AlB3N4 in P-43m, uniaxial [111] strain of +3% by DFT-r2SCAN (remark: without LO-TO splitting) → top optical phonon 1029 cm⁻¹
intermetallic NiAgIn4 in P4/mmm by HISS (remark: without LO-TO splitting) → top optical phonon 189 cm⁻¹
Ba3ZrSn2O9 (barium zirconium tin oxide) in P-3m1 by DFT-PBEsol (remark: without LO-TO splitting) → top optical phonon 770 cm⁻¹
Cs2MgI2Cl2 in I4/mmm, uniaxial [100] strain of -0.75% by r2SCAN+D3(BJ)-ATM (remark: without LO-TO splitting) → top optical phonon 217 cm⁻¹